Calculated properties

r²SCAN run on Ta2CS2, V substituting for Ta in a sheet, 1 in 14 finished: lattice constant a = 3.273 Å, height between the outermost atoms = 5.591 Å, mean distance from the doped site to its 6 nearest neighbours = 2.305 Å, change in area per atom = -0.777 %
HSE run on Zn2Sn2P3Sb [C2] finished: calculated widest gap near the Fermi level = 1.034 eV, calculated gap between filled and empty levels = 1.034 eV